{"formula": "intermetallic TmPtAl", "sg": "Pnma", "xc": "DFT-r2SCAN", "Re(ε) at 633 nm": -3.0, "ε″(633 nm)": 16}
{"formula": "YTiC2", "sg": "P63/mmc", "xc": "DFT-r2SCAN", "Re(ε) at 633 nm": 3.7, "ε″(633 nm)": 8.2}
{"formula": "hafnium copper tin carbide Hf4CuSnC2", "sg": "P-6m2", "xc": "DFT-r2SCAN", "Re(ε) at 633 nm": 1.6, "ε″(633 nm)": 14}
{"formula": "In3Se", "sg": "Imma", "xc": "r²SCAN+rVV10", "Re(ε) at 633 nm": -3.2, "ε″(633 nm)": 22}
{"formula": "intermetallic Ag3Zn4", "sg": "I4/mmm", "xc": "DFT-r2SCAN", "Re(ε) at 633 nm": -15, "ε″(633 nm)": 19}
{"formula": "strontium palladium silicide Sr2Pd12Si7", "sg": "P-6", "xc": "DFT-r2SCAN", "Re(ε) at 633 nm": -6.4, "ε″(633 nm)": 17}
{"formula": "Mg2ZrRh2", "sg": "Cmmm", "xc": "DFT-r2SCAN", "Re(ε) at 633 nm": -4.7, "ε″(633 nm)": 15}
{"formula": "ScNi2Ir", "sg": "P4/mmm", "xc": "DFT-r2SCAN", "Re(ε) at 633 nm": 6.4, "ε″(633 nm)": 27}
{"formula": "Y3Cu2B2N3", "sg": "I4/mmm", "xc": "DFT-r2SCAN", "Re(ε) at 633 nm": 2.0, "ε″(633 nm)": 3.6}
{"formula": "calcium copper fluoride CaCuF6", "sg": "R-3m", "xc": "DFT-r2SCAN", "Re(ε) at 633 nm": 3.9, "ε″(633 nm)": 2.4}
{"formula": "titanium ruthenium phosphide TiRuP", "sg": "Pnma", "xc": "DFT-r2SCAN", "Re(ε) at 633 nm": 6.8, "ε″(633 nm)": 27}
{"formula": "Pd3PtZn4", "sg": "Pmmm", "xc": "DFT-r2SCAN", "Re(ε) at 633 nm": -6.2, "ε″(633 nm)": 10}
{"formula": "intermetallic NiPtBi4", "sg": "P21/c", "xc": "r²SCAN+rVV10", "Re(ε) at 633 nm": -11, "ε″(633 nm)": 34}
{"formula": "intermetallic Mg4InGa2", "sg": "R-3m", "xc": "DFT-r2SCAN", "Re(ε) at 633 nm": -29, "ε″(633 nm)": 35}
{"formula": "titanium tantalum boride TiTaB4", "sg": "Immm", "xc": "DFT-r2SCAN", "Re(ε) at 633 nm": -6.7, "ε″(633 nm)": 18}
{"formula": "intermetallic Rh6Ir2Cu", "sg": "C2/m", "xc": "DFT-r2SCAN", "Re(ε) at 633 nm": -34, "ε″(633 nm)": 34}